| formula | space group | case | functional | result |
|---|---|---|---|---|
| BaDy2S4 | I41/amd | - | HSE06, of the electrons alone, at long wavelengths | linear birefringence 0.052; optical refractive index 2.213 |
| fayalite (iron orthosilicate) | - | - | Boltzmann equation in r2SCAN+U | off-diagonal share of the phonon thermal conductivity at 300 K in an r2SCAN+U BTE calculation 14.05 %; mean relative phonon linewidth at 300 K (r2SCAN+U) 3.2 % |
| Ca4PtO6 | R-3c | - | DFT-r2SCAN | volumetric mass density 5.34 g/cm3; ΔE vs. competing phases 5 meV atom⁻¹; crystal binding energy relative to isolated atoms 5.40 eV per atom |
| half-Heusler LiZnAs | F-43m | - | an optimally tuned hybrid (PBE-based) | tuned SR EXX fraction 27.0 %; WF spread Ω for the orbital used to tune the hybrid 3.69 Å² |
| TbMoO4F | P21/c | - | DFT-HSE06 | volumetric mass density 5.65 g/cm3; ΔE vs. competing phases 4 meV atom⁻¹ |
| CaCu2Sn2 | C2/m | - | r2SCAN+rVV10 | volumetric mass density 6.45 g/cm3; ΔE vs. competing phases -16 meV atom⁻¹; crystal binding energy relative to isolated atoms 3.84 eV per atom; DOS at the Fermi level 0.34 per eV per atom |
| Ba3Pt4In4 | Immm | - | DFT-r2SCAN | K_0 71 GPa |
| Sc4S3 | I-43d | - | DFT-r2SCAN | magnetic moment per atom 0.0 μ_B/atom |
| Ba3CeS7 | Imm2 | - | Boltzmann equation in r2SCAN+rVV10 | relative coherence contribution to the lattice thermal conductivity at 300 K (BTE, r2SCAN) 4.81 %; ratio of κ_L in the most conductive direction to that in the least conductive at 300 K (Boltzmann transport, r²SCAN) 1.43; lattice thermal conductivity along the least conductive direction at 300 K (BTE, r2SCAN) 1.87 W/m-K; mean fractional phonon linewidth at T = 300 K from r²SCAN Boltzmann transport calculations 1.88 %; average lattice thermal conductivity at 300 K from the Boltzmann transport equation with r2SCAN 2.33 W/m-K |
| Zn3BeO4 | I-42m | - | PBEsol, with the gap widened to HSE06's | high-frequency dielectric constant with the band gap corrected to the HSE06 value 3.7; static dielectric constant with the band gap corrected to the HSE06 value 8.9 |
| (221)-oriented LuNi4As2 surface | P42/mnm | nonmagnetic calculation | DFT-r2SCAN | γ_surf 1.5 J m-2 |
| LuGaO3 | P63cm | - | DD-RSH-CAM with spin-orbit coupling | calculated difference between the lowest direct and fundamental band gaps (E_dir − E_g) in DD-RSH-CAM 0.06 eV |